Computed values

transition-state theory with Eckart tunneling on PW6B95-D3(BJ)//ωB97X-D3(BJ) run on the gas-phase oxidative addition MoCp2 + CH3OH → MoH(CH3O)Cp2 (remark: the same calculation in ωB97M-V missed its lab check on rates; needs a change of spin, so may be far slower; may be far slower at low pressure) finished: base-10 logarithm of the bimolecular rate constant in cm³ molecule⁻¹ s⁻¹ for the singlet path at 100 °C in the high-pressure limit = -21.3, base-10 logarithm of the bimolecular rate constant in cm³ molecule⁻¹ s⁻¹ for the singlet path at 200 °C in the high-pressure limit = -20.1, base-10 logarithm of the bimolecular rate constant in cm³ molecule⁻¹ s⁻¹ for the singlet path at 300 °C in the high-pressure limit = -19.2, base-10 logarithm of the bimolecular rate constant in cm³ molecule⁻¹ s⁻¹ for the singlet path at 400 °C in the high-pressure limit = -18.5
transition-state theory on ωB97M-V//r²SCAN+rVV10 run on amorphous Ta₂O₅ with 4.7 OH/nm², trimethoxy(propyl)silane adsorbed, surface cell area 1.27 nm², p = 10 Pa (remark: not checked against measurements; one patch of a glass that a learned potential made; the slab has a lower form) finished: log10 θ_mol,eq (fractional, non-reactive) at 250 °C = -1.7
vdW-DF2 run on H₂Se on Ir(111) bearing a (2×2) quarter layer of O at fcc sites, molecular adsorption, coverage 0.98 nm⁻² (remark: not checked against measurements) finished: E_slab+ads − E_slab − E_ads,free = -0.91 eV
r²SCAN run on Gd-substituted polar orthorhombic Hf₀.₅Zr₀.₅O₂ with Gd on 6.25% of cation sites and 1.56% of the O sites vacant to compensate it, film orientation (111), biaxial strain -3%, one Hf₁₅Zr₁₅Gd₂O₆₃ SQS, switching path: uniform, via Pbcm, oxygen through the cation planes (remark: the same calculation in r2SCAN+rVV10 missed its lab check; real films switch at far lower fields) finished: forward-switching intrinsic Ec, from the steepest gradient of the energy–polarization path = 14.0 MV/cm, backward intrinsic coercive field (maximum-slope estimate from the switching path) = 14.3 MV/cm
HSE06 (partly with r²SCAN force constants) + T-matrix and Boltzmann transport run on cubic boron nitride, Be at the B position (Be_{B}), defects of charge -1, ignoring scattering from mobile carriers (remark: the same calculation in r2SCAN missed its lab check on dopants that give free carriers; the defect's scattering is probably a little low) finished: defect density threshold for 10% suppression of κph at T = 300 K = 6.6e+19 cm⁻³
r²SCAN+rVV10 run on ZB GaN containing 4.17% zinc and 4.17% silicon (cation basis), σ = 0, single SQS configuration, Ga₄₄Zn₂Si₂N₄₈ (remark: not checked against measurements) finished: total energy difference with respect to the wurtzite phase = 18.1 meV per formula unit
r²SCAN+rVV10 run on organosilicate glass (SiCOH) with one methyl group to each Si (modelled as Si22C22O33H66), reaction Si-CH3 + H2 → Si-H + CH4 of one molecule with one Si-CH3 bond, at one 1.86 Å bond picked for a low transition state, with the attacked Si bonded to 2 O and 2 C, and the leaving C to 3 H and 1 Si at angles of 110°, 111° and 112° to the bond (remark: not checked against measurements; the glass is a bond-switching model) finished: energy of the pre-reaction complex relative to the gas-phase molecule and the bare glass = -0.07 eV
vdW-DF2 run on SiHMe3 adsorbed on bare TiN(111), ending in Ti, coverage 1.08 per nm², reacted: split into SiC3H7 (on Ti) and 3 × H (on Ti), 1 Si-H and 2 C-H bonds opened (remark: the same calculation in r2SCAN+rVV10 missed its lab check; other products may be lower) finished: reaction energy for chemisorption from the gas, with reaction at the surface (negative = exothermic) = -5.11 eV